Computed values

compound; symmetry; case; functional; remark; result
Cu; #225; S atom adsorption on the (111) surface, unreconstructed, with the B step (close-packed, with a triangular microfacet), on the vicinal (332) surface with terraces 11.7 Å wide, one S per 7.6 Å of step; PBEsol; not checked against measurements; "energy gain on moving from the preferred terrace site to the preferred step site (positive if more stable at the step) 0.31 eV; change in step energy per unit length on moving S from the terrace to the step -41 meV/Å; log10 of the step-to-terrace site occupancy ratio (most stable site of each, dilute Boltzmann estimate at 25 °C) 5.3; log10 of the step-to-terrace site occupancy ratio (most stable site of each, dilute Boltzmann estimate at 200 °C) 3.3; log10 of the step-to-terrace site occupancy ratio (most stable site of each, dilute Boltzmann estimate at 400 °C) 2.3"
amorphous InGaZnO4 (cooled at 270 K/ps); -; "In atom (bonded to 5 O; 3.56 Å from the defect) at an O vacancy (charge +2; the missing O was bonded to 1 In, 1 Ga and 2 Zn; nearest metals In at 2.2 Å, Ga at 2.4 Å, Zn at 2.4 Å, Zn at 2.5 Å and In at 3.6 Å)"; r2SCAN; "not checked against measurements; a learned potential made the glass; without the cell's charged background, about 0.2 eV higher per unit of positive charge; with the core hole its sign may differ"; "ΔEB(In 1s, initial state) with respect to the pristine-film In average 0.55 eV; In 1s BE shift (initial state only, same atom, defective minus pristine) 0.22 eV"
α-cristobalite SiO2(101) with 4.9 single silanols per nm²; -; "Cl atom (bonded to Al; one of 5 alike) of intact adsorbed Al2Cl6, coverage 0.61 per nm²"; HSE06 ΔSCF on r2SCAN+rVV10 geometries; "not checked against measurements; partly dissociated, with a bond stretched by over 18%; at best metastable, as a reacted form is lower"; Cl 2p3/2 core-level shift with respect to Al-bound Cl in gaseous Al2Cl6 -0.93 eV
reaction CH3C(CH2)O* + O* → CH3C(CH)O* + OH* on the Ru(0001) surface; -; -; r2SCAN+rVV10//rev-vdW-DF2; not checked against measurements; energy of reaction with all species adsorbed separately 0.46 eV
the reaction SiF* → F* + Si* on Mo(111); -; -; rev-vdW-DF2; this method missed its lab check; reaction barrier measured from the adsorbed reactant 0.12 eV
a free-standing (100) film of 6 cation layers cut from monoclinic (P21/c) HfO2; -; in-plane lattice relaxed, with areas as cut, bare; one-shot HSE06 on r2SCAN+rVV10 orbitals and geometries; not checked against measurements; "surface energy σ (mean of both faces) 1.82 J m-2; E_rel (reference: bulk monoclinic P21/c) 515.8 meV per cation"
O vacancy with 2 N in place of 2 O beside it near the interface of amorphous HfO2 on amorphous InGa3Zn2O8; -; 0.7 Å into the amorphous InGa3Zn2O8 from interface 1; TASK; "one site in one model; the defect moves or rebonds away from this site; includes a wider rearrangement of the stack; the same calculation in HSE06 missed its lab check"; "thermodynamic transition level ε(+4/+3) relative to the valence band maximum of amorphous InGa3Zn2O8 1.22 eV; thermodynamic transition level ε(+3/+2) relative to the valence band maximum of amorphous InGa3Zn2O8 1.49 eV; thermodynamic transition level ε(+3/0) relative to the valence band maximum of amorphous InGa3Zn2O8 1.32 eV; thermodynamic transition level ε(+2/0) relative to the valence band maximum of amorphous InGa3Zn2O8 1.23 eV"
Si(100)-(2×1) with each dimer carrying OH on one atom and H on the other, OH always on the same side of the row; -; "reaction O-H* + O-MoO2Cl* → (O)2MoO2* + HCl (later ligand exchange; following O-H* + MoO2Cl2 → O-MoO2Cl* + HCl; the grafted Mo is bonded to one O of the surface), 1.18 nm² cell"; r2SCAN+rVV10; not checked against measurements; "ΔE_rxn (separated products) 0.77 eV; reaction energy to the adsorbed products, before desorption 0.51 eV; product desorption energy 0.26 eV"
amorphous InGaO_x (In/Ga = 1/5); -; "O atom (bonded to 1 In and 2 Ga; 3.82 Å from the defect) at an O vacancy (charge 0; the missing O was bonded to 2 In and 2 Ga; nearest metals In at 2.0 Å, In at 2.0 Å, Ga at 2.1 Å, Ga at 2.5 Å and Ga at 3.1 Å)"; LAK on r2SCAN geometries; "such values missed their lab check; a learned potential made the glass"; electric quadrupole coupling constant C_Q of the O-17 nucleus 5.02 MHz
HF adsorbate on NiSi2(111), Si-terminated; -; -; detailed balance with unit sticking on r2SCAN+rVV10//rev-vdW-DF2; the same calculation in rev-vdW-DF2 missed its lab check on binding energies; "log10(k_des/s⁻¹) at 200 °C 11.8; log10(k_des/s⁻¹) at 300 °C 12.1; log10(k_des/s⁻¹) at 400 °C 12.2"